DFT results

MoTe2, sheet, +1.6% uniaxial strain in its plane, at right angles to a shortest lattice vector | GGA-PBE | lowest optical phonon at the zone centre (negative if imaginary) 113.5 cm⁻¹